Calculated properties

[r2SCAN meta-GGA] Na2NiSeS [Cmc21]: average net Bader charge per Na atom = 0.85 e, average net Bader charge per Ni atom = 0.34 e, average net Bader charge per Se atom = -0.97 e, average net Bader charge per S atom = -1.06 e
[r2SCAN+rVV10] triclinic Sc2Se5O13 [No. 2]: average net Bader charge per Sc atom = 2.18 e, average net Bader charge per Se atom = 2.13 e, average net Bader charge per O atom = -1.15 e
[r2SCAN+U+rVV10] monoclinic Ti4K4OBr12 [No. 12]: average net Bader charge per K atom = 0.87 e, average net Bader charge per Ti atom = 1.66 e, average net Bader charge per O atom = -1.38 e, average net Bader charge per Br atom = -0.73 e
[r2SCAN+rVV10] triclinic C20H13Cl2N3 [No. 2]: average net Bader charge per C atom = 0.12 e, average net Bader charge per H atom = 0.08 e, average net Bader charge per N atom = -0.95 e, average net Bader charge per Cl atom = -0.25 e
[r2SCAN+rVV10] orthorhombic AgLa2Se [No. 63]: average net Bader charge per La atom = 1.43 e, average net Bader charge per Ag atom = -1.31 e, average net Bader charge per Se atom = -1.54 e
[r2SCAN meta-GGA] trigonal RuLiCsF6 [No. 149]: average net Bader charge per Cs atom = 0.96 e, average net Bader charge per Li atom = 0.92 e, average net Bader charge per Ru atom = 2.20 e, average net Bader charge per F atom = -0.68 e
[r2SCAN+rVV10] orthorhombic Tl2TaRb5As4 [No. 62]: average net Bader charge per Rb atom = 0.75 e, average net Bader charge per Ta atom = 1.37 e, average net Bader charge per Tl atom = 0.00 e, average net Bader charge per As atom = -1.28 e
[r2SCAN+rVV10] tetragonal PdSrSb [No. 109]: average net Bader charge per Sr atom = 1.43 e, average net Bader charge per Pd atom = -0.82 e, average net Bader charge per Sb atom = -0.61 e
[r2SCAN meta-GGA] tetragonal KBrF4 [No. 140]: average net Bader charge per K atom = 0.92 e, average net Bader charge per Br atom = 1.53 e, average net Bader charge per F atom = -0.61 e
[r2SCAN meta-GGA] hexagonal Ir3Ca5O12 [No. 189]: average net Bader charge per Ca atom = 1.59 e, average net Bader charge per Ir atom = 1.88 e, average net Bader charge per O atom = -1.13 e
[r2SCAN+rVV10] monoclinic PaSe2I2 [No. 12]: average net Bader charge per Pa atom = 2.01 e, average net Bader charge per Se atom = -0.46 e, average net Bader charge per I atom = -0.54 e
[r2SCAN+rVV10] tetragonal MgYLa2O [No. 123]: average net Bader charge per La atom = 0.68 e, average net Bader charge per Y atom = 0.71 e, average net Bader charge per Mg atom = -0.54 e, average net Bader charge per O atom = -1.52 e